DFT results

SevenNet-l3i5 (machine-learned potential) gives the ordered Cd0.25Zn0.75O(100) surface (I-42m) (4.7-Å-thick slab) a surface energy per unit area of 1.62 J m-2.
DFT (r2SCAN) predicts that the Pd3Ti2(100) surface (Cmcm) (21.1-Å-thick slab) has a surface energy per unit area of 1.98 J m-2.
DFT (r2SCAN) gives the TlAsSe3(100) surface (P21) (19.1-Å-thick slab) (remark: doubtful: it includes the strain energy of another functional's geometry) a surface energy per unit area of 0.28 J m-2.
DFT (PBEsol) gives the Tl2MgSiSe4(100) surface (I-42m) (4.0-Å-thick slab) a surface energy per unit area of 0.24 J m-2.
PET-OMat-S (machine-learned potential) gives the Ag5MgCa(100) surface (I-4m2) (3.5-Å-thick slab) a surface energy per unit area of 0.85 J m-2.
MACE-MPA-0 (machine-learned potential) predicts that the orthorhombic NbSrO3(001) surface (5.7-Å-thick slab) has a surface energy per unit area of 0.75 J m-2.
r²SCAN+SOC gives the PtPdGe(10-10) surface (P63mc) (7.1-Å-thick slab) (remark: doubtful: it includes the strain energy of another functional's geometry) a surface energy per unit area of 1.73 J m-2.
hybrid DFT (HSE06) gives the Mo5Nb(010) surface (C2/m) (6.7-Å-thick slab) (remark: doubtful: it includes the strain energy of another functional's geometry) a surface energy per unit area of 3.28 J m-2.
SevenNet-0 (machine-learned potential) gives the InTeS(001) surface (Cmcm) (14.2-Å-thick slab) a surface energy per unit area of 0.11 J m-2.
hybrid DFT (HSE06) predicts that the RuNbP(001) surface (Pnma) (10.7-Å-thick slab) (remark: doubtful: it includes the strain energy of another functional's geometry) has a surface energy per unit area of 2.97 J m-2.
r²SCAN+rVV10+SOC predicts that the AlIn2As3(110) surface (Cmc21) (8.2-Å-thick slab) (remark: doubtful: it includes the strain energy of another functional's geometry) has a surface energy per unit area of 0.69 J m-2.
hybrid DFT (HSE06) predicts that the In6Cu3Co(11-20) surface (P3m1) (6.7-Å-thick slab) (remark: doubtful: it includes the strain energy of another functional's geometry) has a surface energy per unit area of 0.78 J m-2.